DFT results

formula & case & method & remark & result \\
\hline
Si(100)-(2×1) slab with one OH at the same end of every dimer in a row and one H at the opposite end & surface Si atom (bonded to O and 2 Si, and to O of the adsorbate; 1.4 Å below the adsorbate-free surface's top heavy atom) beside reacted EtCOOH (inserted into a surface Si-Si bond), coverage 0.85 × 10¹⁴ cm⁻² & r2SCAN ΔSCF on r2SCAN+rVV10 geometries & other products may be lower & BE(Si 2p3/2) relative to E_vac of the surface prior to adsorption (single-line experimental calibration) 105.28 eV; Si 2p3/2 chemical shift referenced to the substrate's own Si 2p3/2 line 1.71 eV; Si 2p3/2 XPS shift due to initial-state effects, measured from the substrate's own peak 0.96 eV; relaxation contribution to the Si 2p3/2 chemical shift with respect to the substrate peak 0.75 eV \\
dried amorphous SiO2, with strained, exposed Si and 1.4 free OH per nm² & Si atom (bonded to 3 H and N) of intact adsorbed SiH3(NiPr2), coverage 0.69 per nm² & PBEsol ΔSCF on r2SCAN+rVV10 geometries & its lab check passed, but had no case like this; one small patch, and a learned potential made the glass; the surface is metastable, as it has a lower form; at best metastable, as a reacted form is lower & BE(Si 2p3/2) relative to E_vac of the surface prior to adsorption (single-line experimental calibration) 107.23 eV; Si 2p3/2 chemical shift referenced to the substrate's own Si 2p3/2 line -1.34 eV \\
amorphous Si3N4 slab terminated by NH2 (4.3 nm⁻²) and NH (4.3 nm⁻²) & surface Si atom (bonded to 4 N, and to F of the adsorbate; 1.8 Å below the adsorbate-free surface's top heavy atom) beside reacted XeF2 (split into Xe (with no bond to the surface) and 2 × F (on Si)), coverage 0.86 × 10¹⁴ cm⁻² & PBEsol ΔSCF on r2SCAN+rVV10 geometries & its lab check passed, but had no case like this; one small patch, and a learned potential made the glass; the surface is metastable, as it has a lower form; other products may be lower & BE(Si 2p3/2) relative to E_vac of the surface prior to adsorption (single-line experimental calibration) 105.39 eV; Si 2p3/2 chemical shift referenced to the substrate's own Si 2p3/2 line 0.28 eV \\
clean Si-Co-Si trilayer-terminated CoSi2(111) & surface Si atom (bonded to 2 Co and 2 Si, and to N of the adsorbate; level with the adsorbate-free surface's top heavy atom; one of 2 alike) beside intact adsorbed NH, coverage 0.91 × 10¹⁴ cm⁻² & PBEsol ΔSCF on r2SCAN+rVV10 geometries & its lab check passed, but had no case like this; a bond of the surface opens & binding energy of the Si 2p3/2 photoemission line (zero at the Fermi level, calibrated using one measured line) 99.62 eV; Si 2p3/2 chemical shift referenced to the substrate's own Si 2p3/2 line 0.05 eV \\
bare Pnma-NiSi(010) (shortest cell edge along b) & surface Si atom (bonded to 4 Ni and Si, and to C of the adsorbate; level with the adsorbate-free surface's top heavy atom) beside intact adsorbed HCOOH, coverage 0.89 × 10¹⁴ cm⁻² & RPBE ΔSCF on r2SCAN+rVV10 geometries & its lab check passed, but had no case like this; the thin slab distorts; the surface is metastable, as it has a lower form & binding energy of the Si 2p3/2 photoemission line (zero at the Fermi level, calibrated using one measured line) 99.30 eV; Si 2p3/2 chemical shift referenced to the substrate's own Si 2p3/2 line -0.37 eV \\